First-principles data

At the SG4 level, MgBe2SeS2 (space group Cc) (-2.4% uniaxial strain along [001]) (remark: without LO-TO splitting) shows a highest optical phonon frequency at Γ of 574 cm^-1.
According to DFT-r2SCAN, WTiSi3C5 (space group P3m1) (-2.4% uniaxial strain along [11-20], other dimensions held) (remark: without LO-TO splitting) has a highest optical phonon frequency at Γ of 852 cm^-1.